Computed values

Task: estimate the r²SCAN+rVV10 result for a two-dimensional structure of CdCl2-type cobaltous chloride (1 ML).
Answer: electron affinity 5.34 eV